DFT results

With DFT-r2SCAN, we obtain for Hf2Cu7 (C2/m) a calculated band gap in the presence of spin-orbit coupling of 0.00 eV.